DFT results

According to PBEsol+D3, BaLi2SiSe4 (I-42m) has a V/N of 23.9 Å³/atom.

According to r2SCAN, Sn2BiAsSe2S3 (Cm) has a V/N of 27.3 Å³/atom.

At the PBEsol level, Al3CrHg2O8 (R-3m) shows a V/N of 11.0 Å³/atom.

At the r2SCAN level, Co2MnGe (Fm-3m) (ε_biax = -1.6% in the (001) plane) shows a V/N of 11.3 Å³/atom.

According to r2SCAN+D3(BJ), C7H5Bi (Pc) has a V/N of 11.9 Å³/atom.

At the MACE-MPA-0 (machine-learned potential) level, NiEuGe3 (I4mm) shows a V/N of 19.1 Å³/atom.

At the r2SCAN level, Al5Pt3Ti (Imm2) (uniaxial strain ∥ [100]: +3%) shows a V/N of 17.6 Å³/atom.

According to PET-OMat-S (machine-learned potential), Zr2AuAl3 (R-3m) has a V/N of 17.9 Å³/atom.